DFT results

monoclinic HfO2 [P21/c], Mg on Hf's site next to Ta on Hf's site, charge -1, atom: Mg with 7 O at 2.04 to 2.47 Å, part of the defect / HSE06 ΔSCF on r2SCAN geometries (remark: such values missed their lab check, which had only other elements; the frozen core may make Mg's shifts 10 to 20% too large) / core-level Mg 2p binding-energy shift (relative to Mg on Hf's site at charge -2): 0.35 eV
MgO, Mg-site Au (AuMg), charge +3, atom: Mg with 6 O at 2.03 to 2.17 Å, 3.1 Å from the defect / HSE06 ΔSCF on r2SCAN geometries (remark: such values missed their lab check, which had only other elements; the frozen core may make Mg's shifts 10 to 20% too large) / core-level Mg 2p binding-energy shift (relative to the perfect crystal): 1.24 eV